{"compound": "Nb2Ca4O9", "space_group": "P2_1/c, #14", "method": "G0W0 from r²SCAN", "G0W0 Fermi surface complexity factor for electrons": 0.8, "G0W0 electron effective mass along the lightest direction [m_0]": 1.07, "m_e* (G0W0, heaviest direction) [m_0]": 2.00, "assured n-type complexity factor calculated with G0W0": 0.8, "assured DOS mass m_d* for electrons from G₀W₀ [m_0]": 1.31}